Computed values

Calculations on Fe in place of Ti paired with a vacancy of O at the 180° domain wall on (110) in tetragonal PbTiO3 (with a and b clamped to SrTiO3, charge +1, defect at (0.5, 0.5, 0.5) and (0.5, 0.5, 0) of the non-polar parent's cell, one defect per 91 Å² of wall) with LDA on r2SCAN+rVV10 geometries (remark: not checked against measurements; may not be converged with the cell's length) yield a barrier for the same area of wall without the defect of 0.373 eV.
Calculations on one Ar atom in amorphous Sc2O3 (at one cell's bottleneck, centred 2.05 Å from the nearest atom of the undisturbed glass, closest contact Ar to O 2.46 Å) with PBE0-D3(BJ) on r2SCAN+rVV10 geometries (remark: not checked against measurements; a learned potential made the glass; bonds of the glass change; the gas only turns or shifts at the saddle; a lower path may be missing) yield a barrier to permeation (highest point of the easiest path through the glass, relative to the free gas) of 4.56 eV and a barrier to diffusion (highest point of the easiest path through the glass, relative to the lowest site) of 2.41 eV.
Calculations on Ta replacing Al in α-alumina (No. 167) (charge 0, spin 1, about C3 symmetry, nucleus: Al with 6 O at 1.84 to 2.00 Å, 3.5 Å from the atom with the most spin, mean of 3 alike) with DD-PBE0 on HSE06 geometries yield a quadrupole coupling eQVzz/h of ²⁷Al of -5.12 MHz and a net spin on the atom (in its Voronoi cell) of 0.004 electrons.
With PBEsol on HSE06 geometries, we obtain for Al replacing La complexed with interstitial O in A-type lanthanum oxide (charge +1, spin 1/2, about C1 symmetry, nucleus: La with 7 O at 2.34 to 2.72 Å, 4.79 Å from the atom with the most spin) (remark: the isotropic part lacks core polarization) an isotropic ¹³⁹La hyperfine coupling a of 19.1 MHz and an axial ¹³⁹La hyperfine coupling b (A∥ = a + 2b) of 6.00 MHz.
Calculations on the band of the N-H stretch of hydrogen-bonded NH bonded to two Si (one mode per cell) at the reacting site after the step N-H* + SiMe3(NMe2) → N-SiMe3* + HNMe2 on β-Si₃N₄(10-10) with surface densities of 4.5 nm⁻² for NH₂ and 4.5 nm⁻² for NH (A_cell = 1.3 nm²) with HSE06-D3(BJ) (remark: such values missed their lab check in r2SCAN+rVV10; the product may have lower forms) yield a harmonic wavenumber of 3405 cm-1.
Calculations on the reaction SiF₃-SiH₂F + F⁻ (Si-Si cleavage, aqueous, Si cluster model) (associative attack at 1 molar etchant, with 3 more water molecules included explicitly) with ωB97M-V/SMD//B3LYP-D4 (remark: this method missed its lab check; rough, as its top isn't a saddle) yield a gas-phase electronic part of the Gibbs energy barrier at 25 °C of 76.3 kJ/mol, a continuum solvation part of the Gibbs energy barrier at 25 °C of -2.1 kJ/mol, a zero-point part of the Gibbs energy barrier at 25 °C of -3.2 kJ/mol, a thermal enthalpy part of the Gibbs energy barrier at 25 °C of -5.0 kJ/mol and an entropic (-TΔS) part of the Gibbs energy barrier at 25 °C of 10.7 kJ/mol.
With DFT (PBEsol), we obtain for the band of the C-C stretch of CH bonded to two C and Ru (the lower in wavenumber of 2 such; one mode per cell) at the reacting site after the step RuCp2 → Ru(C5H5)* + C5H5* on clean Al(111) (A_cell = 1.1 nm²) (remark: not checked against measurements; the product may have lower forms) an infrared intensity (per cell, field normal to the surface) of 3.6 km/mol.
Calculations on an O atom (bonded to 2 In and 2 Ga; 3.85 Å from the defect) at interstitial H (charge +1; as a hydroxyl; nearest metals Ga at 2.4 Å, Ga at 2.5 Å, In at 2.6 Å, Ga at 2.9 Å and In at 3.3 Å) in amorphous oxide of In and Ga in the atomic ratio 1:2 with HSE06 on r2SCAN geometries (remark: such values missed their lab check; a learned potential made the glass; includes a lasting rearrangement of the glass) yield a quadrupole coupling C_Q of ¹⁷O of -2.45 MHz.
With PBEsol on r2SCAN geometries, we obtain for a-SiOₓ, x = 1.5, with a single Ir interstitial (cell average, taking the minimum-energy configuration from each cell) (remark: not checked against measurements; the glass is a bond-switching model) a transition level above valence band (+1/0) of 0.89 eV and a transition level above valence band (0/-1) of 1.33 eV.
With HSE06 on r2SCAN geometries, we obtain for an O atom (bonded to 3 In; 3.56 Å from the defect) at an O vacancy (charge +2; the missing O was bonded to 1 In, 2 Ga and 1 Zn; nearest metals Zn at 2.4 Å, Ga at 2.5 Å, In at 2.8 Å, Ga at 2.9 Å and Ga at 3.5 Å) in a-InGaZnO (In:Ga:Zn = 3:2:1) (remark: such values missed their lab check; a learned potential made the glass; the sign means little, as η is near 1) a quadrupole coupling C_Q of ¹⁷O of 5.94 MHz.
With LAK on r2SCAN geometries, we obtain for an O atom (bonded to 1 In, 1 Ga and 2 Zn; 3.23 Å from the defect) at an O vacancy (charge 0; the missing O was bonded to 2 In and 2 Zn; nearest metals Zn at 1.8 Å, In at 1.9 Å, Zn at 2.1 Å, In at 2.4 Å and Ga at 3.4 Å) in a-InGaZnO (In:Ga:Zn = 4:2:3) (remark: such values missed their lab check; a learned potential made the glass) a quadrupole coupling C_Q of ¹⁷O of -1.98 MHz.
With binary-encounter-Bethe (BEB) theory on Hartree-Fock orbitals with an ωB97M-V threshold, we obtain for gaseous SnH2Ph (name: dihydrido(phenyl)tin) (remark: this method missed its lab check) a peak total electron-impact ionization cross section of 17.2 Å².
With ωB97M-V//ωB97X-D3(BJ), we obtain for the reactant complex of the gas-phase protolysis Ti(CH3O)3I + CH3OH → Ti(CH3O)4 + HI (singlet) (remark: not checked against measurements) an enthalpy at 298 K relative to the separated reactants of -48.0 kJ/mol.
Calculations on the reaction MoH2(cyclo[CCHCHCHCH])(Cp)* → MoH2(Cp)* + cyclo[CCHCHCHCH]* on Mo(110) with harmonic transition-state theory on optB88-vdW//rev-vdW-DF2 (remark: the same calculation in rev-vdW-DF2 missed its lab check on barriers; an adsorbate's ring lies on the surface, and has nearly left its metal) yield a log10 of the forward rate constant in s⁻¹ (200 °C) of 5.1, a log10 of the forward rate constant in s⁻¹ (300 °C) of 6.5 and a log10 of the forward rate constant in s⁻¹ (400 °C) of 7.4.
Calculations on an O atom (bonded to 1 In, 1 Ga and 1 Zn; 3.73 Å from the defect) at interstitial H (charge -1; as H on metal; nearest metals Zn at 1.7 Å, Zn at 1.8 Å, In at 3.0 Å, Ga at 3.0 Å and In at 3.2 Å) in a-InGaZnO (In:Ga:Zn = 2:1:2) with r2SCAN meta-GGA (remark: not checked against measurements; a learned potential made the glass; usually not the lowest form at this charge; without the cell's charged background, about 0.2 eV higher per unit of positive charge; with the core hole its sign may differ) yield an initial-state O 1s binding-energy shift (relative to its element's mean in the defect-free film) of -0.59 eV and an initial-state O 1s binding-energy shift (relative to the same atom without the defect) of -0.08 eV.
Calculations on a-SiO₂ with one OH per six Si and one extra Ni atom (charge state q = +2, electron chemical potential at midgap, average over the cells' most stable sites) with HSE06 on r2SCAN geometries (remark: not checked against measurements; the glass is a bond-switching model) yield a solution energy (against a free Ni atom) of -1.50 eV.
With PBE0-D3(BJ)//ωB97X-D3(BJ), we obtain for the gas-phase dissociative electron attachment e⁻ + BMe2(NC4H8) → BMe2⁻ + NC4H8 (ligand: pyrrolidino) (remark: not checked against measurements) a thermochemical threshold energy at 0 K of 5.22 eV.
With RPBE, we obtain for N diffusion within the Σ5 symmetric tilt grain boundary with (210) boundary plane and [001] tilt axis in fcc Cu (remark: the same calculation in r2SCAN missed its lab check) a segregation energy from its most stable site in bulk Cu (negative if bound) of -0.62 eV.
Calculations on the aqueous oxidation of the Si-C bond of Si(OH)2F-CH3 (a cluster model of a low-k organosilicate) by H2SO5 (3 further explicit waters, etchant at 1 mol/L, its parts already together, multistep oxidation) with ωB97M-V/SMD//B3LYP-D4 (remark: this method missed its lab check) yield an electronic energy of the reactant complex relative to the separated reactants of -40.9 kJ/mol, an electronic energy of the first transition state relative to the separated reactants (Si-O forms and 2 H transfers) of 16.2 kJ/mol, an electronic energy of the intermediate relative to the separated reactants (adduct) of 4.5 kJ/mol and an electronic energy of the product complex relative to the separated reactants of -387.7 kJ/mol.
Calculations on an ordered monolayer of the thiol C7H8S (R-SH → RS* + H*, R = benzyl, H* on a surface anion) on bare monoclinic ZrO2(-111) (2.25 molecules per nm², 1 per cell) with rev-vdW-DF2 (remark: this kind of calculation missed its lab check; such changes were mostly too negative) yield a change in work function on coating (the step in the vacuum level, with no band bending) of -0.48 eV.
With r2SCAN on HSE06 geometries, we obtain for Ag replacing Mg in magnesium oxide (MgO) (charge 0, spin 1/2, about D4h symmetry, nucleus: Mg with 6 O at 1.99 to 2.12 Å, 4.25 Å from the atom with the most spin, mean of 4 alike) (remark: the isotropic part lacks core polarization) an isotropic ²⁵Mg hyperfine coupling a of -0.79 MHz and an axial ²⁵Mg hyperfine coupling b (A∥ = a + 2b) of -0.20 MHz.
Calculations on the reaction N-GaMe2* + NH3 + NH3 → N-GaMe(NH2)* + CH4 + NH3 (co-reactant's ligand exchange; following N-H* + GaMe3 → N-GaMe2* + CH4; the grafted Ga is bonded to one N and one NH2 of the surface) on GaN(10-10), with one NH2 on each top Ga and one H on each top N (0.99 nm² cell) with r2SCAN+rVV10 yield a length of the new Ga-N bond in the product of 1.85 Å.
Calculations on S on O's site next to a vacancy of Ga in beta-Ga2O3 (C2/m) (on the Ga site with 4 O neighbours at a mean 1.84 Å and the O site with 3 Ga neighbours at a mean 1.87 Å, net spin 1 μB at charge 0 and 0 μB at charge -1) with r2SCAN meta-GGA (remark: the same atoms are lower as another defect; such values missed their lab check) yield a relaxation energy (charge 0, from the geometry of charge -1) of 1.03 eV, a Huang Rhys factor (charge 0, from the geometry of charge -1) of 32, an effective phonon energy (charge 0, along the 0/-1 configuration coordinate) of 26 meV, a relaxation energy (charge -1, from the geometry of charge 0) of 1.19 eV, a Huang Rhys factor (charge -1, from the geometry of charge 0) of 34 and an effective phonon energy (charge -1, along the 0/-1 configuration coordinate) of 30 meV.
Calculations on Os on In's site in bixbyite In2O3 (Ia-3) (on the In site with 6 O neighbours at a mean 2.18 Å, net spin 3 μB at charge +2 and 2 μB at charge +1) with r2SCAN + one-dimensional multiphonon theory with HSE06 coupling (remark: the host also self-traps holes; the repulsion is overstated; such values missed their lab check badly, and real capture can be far faster) yield a direct multiphonon capture cross-section at 300 K (hole capture at charge +1) of 1.9e-24 cm².